## Si-terminated C49-TiSi$_{2}$(021) with one Ti atom 1.3 Å below the surface replaced by H, axes a < c < b, H sits at the side of the vacancy, whose formation is included
RPBE on rescaled rev-vdW-DF2 geometries results
remark: the same calculation in rev-vdW-DF2 missed its lab check on pure metals; the real surface would probably be partly covered by its own adatoms; metastable, as the impurity lies lower away from the site
substitution energy (H taken from gaseous ½ H2, Ti returned to solid Ti): 2.93 eV
segregation energy (from the like site 4.5 Å deep, negative if this site is favored): -0.77 eV

## Nb in place of one Si atom in the top plane of the Si-terminated IrSi(011) surface, axes b < a < c
rev-vdW-DF2 results
remark: this method missed its lab check on pure metals
substitution energy (Nb taken from solid Nb, Si returned to solid Si): 1.34 eV

## substitutional Mg on the Ti site in amorphous Ti$_{47}$N$_{33}$O$_{20}$, avg. over sites
r2SCAN results
remark: not checked against measurements; a learned potential made the glass
substitution energy (against bulk Mg and bulk Ti): 1.47 eV

## Mo in place of one Si atom 4.5 Å below the Mo/Si-terminated tetragonal MoSi2(110) surface
rev-vdW-DF2 results
remark: this method missed its lab check on pure metals
substitution energy (Mo taken from solid Mo, Si returned to solid Si): 3.00 eV

## Nb_Ru defect 2.3 Å below the Ru(10$\bar{1}$1) surface
rev-vdW-DF2 results
remark: this method missed its lab check on pure metals
substitution energy (Nb taken from solid Nb, Ru returned to solid Ru): -0.87 eV
segregation energy (from the like site 4.4 Å deep, negative if this site is favored): -0.28 eV

## one ruthenium atom incorporated on the nickel sublattice of NiAl at 4.3 Å below the aluminum-terminated (100) face
BEEF-vdW on rescaled rev-vdW-DF2 geometries results
remark: the same calculation in rev-vdW-DF2 missed its lab check on pure metals; the clean slab may be magnetic
substitution energy (Ru taken from solid Ru, Ni returned to ferromagnetic solid Ni): -0.03 eV

## Hf in place of one Si atom 3.4 Å below the Si/Ti-terminated TiSi(210) surface, axes b < c < a
BEEF-vdW on rescaled rev-vdW-DF2 geometries results
remark: the same calculation in rev-vdW-DF2 missed its lab check on pure metals
substitution energy (Hf taken from solid Hf, Si returned to solid Si): 3.71 eV
segregation energy (from the like site 5.0 Å deep, negative if this site is favored): 0.22 eV

## one zirconium atom incorporated on the platinum sublattice of PtSi at 4.0 Å below the silicon-terminated (011) face, lattice constants ordered b < a < c
rev-vdW-DF2 results
remark: this method missed its lab check on pure metals
substitution energy (Zr taken from solid Zr, Pt returned to solid Pt): 0.54 eV